Calculations on a (100) film of CaMg2Cu4 (about 13 Å thick (on the ordered crystal's own axes), with Co for the outermost Cu) with HSE06 yield a work function of 3.87 eV.
With BLYP, we obtain for the (100) surface of Ca3Mg2In2 (Immm) (9.3 Å film) a work function of 1.66 eV.
With HSE06, we obtain for InPtZr(110) (F-43m) (film thickness 6.7 Å) a work function of 3.77 eV.
With r2SCAN, we obtain for NbRh3(111) (Pm-3m) (film thickness 4.4 Å) a work function of 4.82 eV.
With PBEsol, we obtain for Au2InSb(11-20) (R-3m) (film thickness 10.4 Å) (remark: doubtful: the cell's symmetry or starting geometry may have kept it from a lower structure) a work function of 4.55 eV.
With HSE06, we obtain for the (11-20) surface of Sc2In2S (R-3m) (3.5 Å film) a work function of 3.72 eV.
Calculations on CTiV(110) (I4_1md) (film thickness 8.5 Å) with PBEsol yield a work function of 4.17 eV.
Calculations on a thin film exposing the (110) face of GaInLaY (thickness ~8 Å, Pb replacing the outermost In atoms) with PBEsol yield a work function of 3.69 eV.
Calculations on CoNi4Pd3(100) (I4/mmm) (film thickness 7.4 Å) with PBEsol yield a work function of 5.04 eV.
Calculations on Co2Ni2Ru(100) (C2/m) (film thickness 7.2 Å) with HISS (remark: doubtful) yield a work function of 4.39 eV.
With r2SCAN+rVV10+SOC, we obtain for CaNi4Sn2(101) (I4/mcm) (film thickness 13.6 Å) a work function of 4.01 eV.
Calculations on Au5Ta(010) (Amm2) (film thickness 7.0 Å) with HSEsol yield a work function of 4.88 eV.
Calculations on CHf2Zn(001) (Cmcm) (film thickness 6.7 Å) with r2SCAN yield a work function of 4.02 eV.
Calculations on Au2La8Pt(110) (C2/m) (film thickness 5.0 Å) with PBEsol yield a work function of 2.70 eV.
With r2SCAN, we obtain for AgAl2Au2Mg(10-10) (P-3m1) (film thickness 11.6 Å) a work function of 4.73 eV.
With PBEsol, we obtain for a thin film exposing the (100) face of Ba2PdPt (with a thickness of about 11 Å, orientation given in the ordered crystal's own axes) a work function of 2.62 eV.
With vdW-DF3-opt1, we obtain for a free-standing 2D crystal of Se6Ti2Zr (C2/m) (1-layer slab) a work function of 5.50 eV.
Calculations on the (001) surface of Ir5Al6 (Immm) (12.7 Å film) with r2SCAN yield a work function of 4.78 eV.
Calculations on a thin film exposing the (10-10) face of La3NiPt2Sn3 (thickness ≈ 13 Å, indices referred to the ordered cell, Lu substituted for the outermost La) with PBEsol yield a work function of 3.76 eV.
Calculations on Cr3MoRh4(100) (I4/mmm) (film thickness 5.6 Å) with LDA (remark: not the ground state; doubtful) yield a work function of 4.65 eV.
Calculations on the (001) facet of florenskyite (FePTi) (film thickness 6.7 Å) with r2SCAN (remark: doubtful) yield a work function of 3.93 eV.
Calculations on Mo2RhV3(110) (P4/mmm) (film thickness 6.4 Å) with HSE12 yield a work function of 4.68 eV.
With PBEsol, we obtain for C5Hf6O(010) (C2/m) (film thickness 14.6 Å) a work function of 3.84 eV.
Calculations on a (001) film of MgTaGe (about 14 Å thick (on the ordered crystal's own axes), with Cd for the outermost Mg) with PBEsol+SOC yield a work function of 4.47 eV.
Calculations on the (110) surface of Ti3TaRu2 (P4/mmm) (6.5 Å film) with SOGGA yield a work function of 4.38 eV.
Calculations on Ta5TiW6(001) (Immm) (film thickness 6.8 Å) with r2SCAN+SOC yield a work function of 4.92 eV.
With vdW-DF-cx, we obtain for RuTi2(010) (Cmcm) (film thickness 19.8 Å) a work function of 4.55 eV.
Calculations on a thin film exposing the (110) face of Pt5Rh4 (film thickness ~12 Å, {100}-oriented with respect to the parent cubic axes, Ni in place of the outermost Pt) with r2SCAN (remark: doubtful) yield a work function of 4.65 eV.
With PBEsol, we obtain for the (110) surface of MgPd2Ga (Fm-3m) (4.4 Å film) a work function of 4.10 eV.
Calculations on Au2GaSrZn(100) (I-4m2) (film thickness 12.9 Å) with r2SCAN yield a work function of 3.62 eV.
Calculations on ε-NTi2(001) (P4_2/mnm) (film thickness 6.0 Å) with PBEsol yield a work function of 3.18 eV.
With HSE12s, we obtain for C4HfMoNb2(010) (C2/m) (film thickness 6.3 Å) a work function of 3.90 eV.